Calculated properties

We ran LDA on ZrAuCuAl in No. 216 and found that its formation energy from the elements is -0.5 eV per atom.

When AlB3P2Sb2 in Cmm2 is calculated with r2SCAN-L, the formation energy from the elements is 0.1 eV per atom.

When Sn2TeSe5S in No. 8 is calculated with HSE06+D3(BJ), the formation energy from the elements is -0.3 eV per atom.

When CaPbCdO2Cl2 in Cm is calculated with WC (remark: doubtful: it includes the strain energy of another functional's geometry), the formation energy from the elements is -1.7 eV per atom.

We ran LDA+SOC on Cd3BiClI2 in Pm and found that its formation energy from the elements is -0.5 eV per atom.

We ran optB88-vdW on GaH3 in No. 71 and found that its formation energy from the elements is 0.3 eV per atom.

We ran SevenNet-0 (machine-learned potential) on Ca2AgCuAs2 in No. 187 and found that its formation energy from the elements is -0.8 eV per atom.

When CrPb2 in No. 139 is calculated with GGA-PBEsol (remark: not the ground state), the formation energy from the elements is 0.5 eV per atom.